| crystal | space group | case | functional | remark | electron work function [eV] |
|---|---|---|---|---|---|
| Zr2MnRh | P4/mmm, #123 | (110) slab, 6.8 Å film | HISS | doubtful | 4.02 |